PBEsol on HSE06 geometries predicts that Fe on Ge's site in rutile GeO2 (P42/mnm) (charge 0, spin 1, about D2h symmetry, nucleus: Ge with 6 O at 1.87 to 1.91 Å, 2.86 Å from the atom with the most spin, mean of 2 alike) (remark: the isotropic part lacks core polarization) has an isotropic component of the germanium-73 hyperfine tensor of 4.54 MHz and a ⁷³Ge anisotropic hf coupling A_aniso (A∥ = A_iso + 2A_aniso) of -0.09 MHz.

r²SCAN on HSE06 geometries predicts that the Al-S pair (Al_Ge–S_Ge) in diamond-cubic germanium (at the measured lattice, charge 0, spin 1/2, about C3v symmetry, nucleus: Ge with 4 Ge at 2.45 Å, 6.1 Å from the atom with the most spin, mean of 6 alike) (remark: the cell is far too small for this state; sensitive to the k-mesh; the isotropic part lacks core polarization) has an isotropic component of the germanium-73 hyperfine tensor of -17.0 MHz and a ⁷³Ge anisotropic hf coupling A_aniso (A∥ = A_iso + 2A_aniso) of -0.46 MHz.

PBEsol on HSE06 geometries predicts that the Ge-vacancy pair (Ge_Ga–Va_N) in hexagonal gallium(III) nitride (charge +1, spin 1/2, about C3v symmetry, nucleus: Ge with 3 N at 1.92 Å, part of the defect and with the most spin) (remark: the isotropic part lacks core polarization) has an isotropic component of the germanium-73 hyperfine tensor of -399 MHz and a ⁷³Ge anisotropic hf coupling A_aniso (A∥ = A_iso + 2A_aniso) of -11.7 MHz.

PBEsol on HSE06 geometries predicts that Ge on Y's site next to N on O's site in cubic Y2O3 (Ia-3) (charge +3, spin 1/2, on the Y site with 6 O at a mean 2.28 Å, about C1 symmetry, nucleus: Ge with 4 O at 1.85 to 1.94 Å and 1 N at 1.90 Å, part of the defect, 1.9 Å from the atom with the most spin) (remark: the isotropic part lacks core polarization) has an isotropic component of the germanium-73 hyperfine tensor of 22.2 MHz and a ⁷³Ge anisotropic hf coupling A_aniso (A∥ = A_iso + 2A_aniso) of 0.38 MHz.

r²SCAN on HSE06 geometries gives Ta at the Si position (Ta_Si) in zinc-blende SiGe (#216) (an ordered alloy, charge -1, spin 1, about Td symmetry, nucleus: Ge with 3 Si at 2.39 Å and 1 Ta at 2.52 Å, 2.52 Å from the atom with the most spin, mean of 4 alike) (remark: the isotropic part lacks core polarization) an isotropic component of the germanium-73 hyperfine tensor of 11.7 MHz and a ⁷³Ge anisotropic hf coupling A_aniso (A∥ = A_iso + 2A_aniso) of 0.34 MHz.

r²SCAN on HSE06 geometries gives the Ge-N pair (Ge_Al–N_O) in corundum (aluminum oxide) (charge -1, spin 1/2, about C1 symmetry, nucleus: Ge with 1 N at 1.79 Å and 4 O at 1.98 to 2.21 Å, part of the defect and with the most spin) (remark: this charge is never the stable one; the isotropic part lacks core polarization) an isotropic component of the germanium-73 hyperfine tensor of -1268 MHz and a ⁷³Ge anisotropic hf coupling A_aniso (A∥ = A_iso + 2A_aniso) of -11.9 MHz.

DD-PBE0 on HSE06 geometries gives Ga on Al's site next to Ge on Al's site in wurtzite AlN (P63mc) (charge 0, spin 1/2, about Cs symmetry, nucleus: Ge with 4 N at 1.96 to 1.99 Å, part of the defect and with the most spin) (remark: this charge is never the stable one; the isotropic part lacks core polarization) an isotropic component of the germanium-73 hyperfine tensor of -550 MHz and a ⁷³Ge anisotropic hf coupling A_aniso (A∥ = A_iso + 2A_aniso) of -8.47 MHz.

HSE06 gives the Ge-O pair (Ge_C–O_C) in carbon (#227) (charge -1, spin 1/2, about C1 symmetry, nucleus: Ge with 1 O at 1.71 Å and 4 C at 1.81 to 2.24 Å, part of the defect, 2.57 Å from the atom with the most spin) (remark: the isotropic part lacks core polarization) an isotropic component of the germanium-73 hyperfine tensor of 6.09 MHz and a ⁷³Ge anisotropic hf coupling A_aniso (A∥ = A_iso + 2A_aniso) of 0.41 MHz.

HSE06 gives the Ge-Ge pair (Ge_Si–Ge_Si) in β-silicon nitride (charge -1, spin 1/2, about C1 symmetry, nucleus: Ge with 4 N at 1.81 to 1.83 Å, part of the defect, 3.2 Å from the atom with the most spin) (remark: this charge is never the stable one; the isotropic part lacks core polarization) an isotropic component of the germanium-73 hyperfine tensor of -0.04 MHz and a ⁷³Ge anisotropic hf coupling A_aniso (A∥ = A_iso + 2A_aniso) of -0.15 MHz.

PBEsol on HSE06 geometries predicts that the Ge-Y pair (Ge_Zr–Y_Zr) in m-zirconium dioxide (charge 0, spin 1/2, about C1 symmetry, nucleus: Ge with 6 O at 1.86 to 2.02 Å, part of the defect, 2.87 Å from the atom with the most spin) (remark: a lower, rearranged state exists; the isotropic part lacks core polarization) has an isotropic component of the germanium-73 hyperfine tensor of 5.13 MHz and a ⁷³Ge anisotropic hf coupling A_aniso (A∥ = A_iso + 2A_aniso) of 0.14 MHz.